Computed values

Calculations on BH2⁻ formation by electron attachment to gas-phase BH2F with loss of a neutral fluorine atom with ωB97M-V//ωB97X-D3(BJ) (remark: not checked against measurements; a ground state's spin is unsure) yield a thermochemical threshold energy at 0 K of 7.04 eV.
Calculations on electron-impact ion-pair formation from gas-phase WF5 giving WF4⁺ and F⁻ with PBE0-D3(BJ)//ωB97X-D3(BJ) (remark: not checked against measurements) yield a thermochemical threshold energy at 0 K of 10.28 eV.
With ωB97M-V//ωB97X-D3(BJ), we obtain for the gas-phase dissociative ionization e⁻ + SnClI → SnI + Cl⁺ + 2 e⁻ (remark: not checked against measurements) a thermochemical threshold energy at 0 K of 16.79 eV.
With r2SCAN-D4//ωB97X-D3(BJ), we obtain for the gas-phase dissociative electron attachment e⁻ + Ti(NMe2)4 → Ti(NMe2)3 + NMe2⁻ (remark: not checked against measurements) a thermochemical threshold energy at 0 K of 2.93 eV.
Calculations on CF2CFO⁻ formation by electron attachment to gas-phase CF3COF with loss of a neutral fluorine atom (parent molecule: trifluoroacetyl fluoride) with CCSD(T)//ωB97X-D3(BJ) (remark: not checked against measurements) yield a thermochemical threshold energy at 0 K of 2.91 eV.
With CCSD(T)//ωB97X-D3(BJ), we obtain for the gas-phase dissociative ionization e⁻ + SbH2(NCO) → SbH(NCO) + H⁺ + 2 e⁻ (remark: not checked against measurements) a thermochemical threshold energy at 0 K of 16.31 eV.
With CCSD(T)//ωB97X-D3(BJ), we obtain for CH3CO⁻ formation by electron attachment to gas-phase OAc with loss of a neutral oxygen atom (parent molecule: the neutral radical of the acetato ligand) (remark: not checked against measurements) a thermochemical threshold energy at 0 K of 3.88 eV.
With r2SCAN-D4//ωB97X-D3(BJ), we obtain for the reaction SiF(SH)(g) + e⁻ → Si(SH)(g) + F⁻(g) (remark: not checked against measurements) a thermochemical threshold energy at 0 K of 2.72 eV.
With r2SCAN-D4//ωB97X-D3(BJ), we obtain for the gas-phase dissociative ionization e⁻ + Ge(OH)(dmamp) → Ge(OH) + dmamp⁺ (rearranged) + 2 e⁻ (dmamp: 1-dimethylamino-2-methyl-2-propoxo) (remark: not checked against measurements) a thermochemical threshold energy at 0 K of 9.20 eV.
Calculations on the reaction MoF2(NH2)(g) + e⁻ → MoF(NH2)(g) + F⁻(g) with ωB97M-V//ωB97X-D3(BJ) (remark: not checked against measurements) yield a thermochemical threshold energy at 0 K of 2.19 eV.
Calculations on the gas-phase ion-pair formation e⁻ + nOctSH → CH3CH2CH2CH2CH2CH2CH2CH2⁺ (rearranged) + SH⁻ + e⁻ (parent molecule: 1-octanethiol) with r2SCAN-D4//ωB97X-D3(BJ) (remark: not checked against measurements) yield a thermochemical threshold energy at 0 K of 7.55 eV.
With ωB97M-V//ωB97X-D3(BJ), we obtain for gas-phase dissociative attachment (e + Co(SiCl3)(CO)4 → SiCl3 + Co(CO)4⁻) (remark: not checked against measurements; far from the other functionals; the double hybrid and the other functionals disagree) a thermochemical threshold energy at 0 K of 0.28 eV.
Calculations on gas-phase MgCl⁺ production via e⁻ + Mg(CF3)Cl → MgCl⁺ + CF3 + 2e⁻ with CCSD(T)//ωB97X-D3(BJ) (remark: not checked against measurements) yield a thermochemical threshold energy at 0 K of 10.53 eV.
With PBE0-D3(BJ)//ωB97X-D3(BJ), we obtain for the gas-phase dissociative electron attachment e⁻ + ZnCl(OH) → Zn(OH) + Cl⁻ (remark: not checked against measurements) a thermochemical threshold energy at 0 K of 0.90 eV.
Calculations on the gas-phase dissociative ionization e⁻ + ScCl2(SMe) → ScCl(SMe) + Cl⁺ + 2 e⁻ with B2GP-PLYP-D3(BJ)//ωB97X-D3(BJ) (remark: not checked against measurements; an electronic state is unsure) yield a thermochemical threshold energy at 0 K of 18.39 eV.
Calculations on the gas-phase dissociative electron attachment e⁻ + Ge(NCO)4 → Ge(NCO)3 + NCO⁻ with ωB97M-V//ωB97X-D3(BJ) (remark: not checked against measurements) yield a thermochemical threshold energy at 0 K of 0.61 eV.